Formula  Case  Theory  Remark  Mean initial-state ΔEB(O 1s) relative to the same atoms with no defect [eV]
amorphous InGaZnO4 of low density (5.53 g/cm³)  12 O atoms (those within 4 Å of the defect) at an O vacancy (charge +2; the missing O was bonded to 2 In and 1 Ga; nearest metals In at 2.1 Å, In at 2.5 Å, Ga at 2.6 Å, Ga at 3.2 Å and Zn at 3.6 Å)  r2SCAN meta-GGA  not checked against measurements; a learned potential made the glass; includes a lasting rearrangement of the glass; without the cell's charged background, about 0.2 eV higher per unit of positive charge  0.14